r²SCAN+rVV10 run on clean GaAs(110), reaction Ti(NMe2)4 → Ti(NMe2)3* + NMe2* (dissociative adsorption), 1.35 nm² cell (remark: the saddle covers only a later part of the step; the saddle may be that of another motion) finished: d(Ti–As) at the TS (bond formed) = 2.65 Å, d(N–Ga) at the TS (bond formed) = 1.90 Å, transition-state interatomic distance of the Ti–N bond broken in the reaction = 3.21 Å, lower bound on the TS imaginary frequency = 42 cm⁻¹